Calculations on TiN (Fm-3m, no. 225) (stretched along [210], otherwise unconstrained) with r²SCAN (remark: past the first instability in r2SCAN) yield a stiffness of the softest long-wavelength acoustic wave (at 12.5% tensile strain) of 50.0 GPa.